First-principles data

Within r²SCAN, ordered Ta<sub>0.5</sub>Nb<sub>0.5</sub>S<sub>2</sub> (P-3m1) (m/n superlattice, m = 1, n = 1) (remark: doubtful: it includes the strain energy of another functional's geometry) is found to have an E<sub>f</sub> of -1.19 eV/atom.
the potassium gadolinium selenide KGdSe<sub>2</sub> (R-3m) was studied in r²SCAN (remark: doubtful: it includes the strain energy of another functional's geometry), where its E<sub>f</sub> equals -2.02 eV/atom.
Within r²SCAN, La<sub>2</sub>Ir<sub>3</sub>NiAs<sub>2</sub>P<sub>2</sub> (P2) (m/n superlattice, m = 2, n = 2) is found to have an E<sub>f</sub> of -1.02 eV/atom.
TiNb<sub>2</sub>Mo<sub>3</sub> intermetallic (Cmmm) was studied in LDA (remark: doubtful: it includes the strain energy of another functional's geometry), where its E<sub>f</sub> equals -0.10 eV/atom.